## InGaZnO<sub>4</sub> (amorphous, low density, 5.53 g/cm³), O atom (neighbours Ga at 1.81 Å (which has 4 O), In at 2.11 Å (6 O), In at 2.34 Å (5 O); 3.36 Å from the defect) at an O vacancy (charge +2; the missing O was bonded to 1 Ga and 2 Zn; nearest metals Zn at 2.3 Å, Ga at 2.3 Å, Ga at 3.0 Å, Zn at 3.2 Å and Ga at 3.8 Å)
HSE06 on r²SCAN geometries results
remark: such values missed their lab check; a learned potential made the glass; includes a lasting rearrangement of the glass
¹⁷O C_Q: 5.14 MHz
η<sub>Q</sub>: 0.68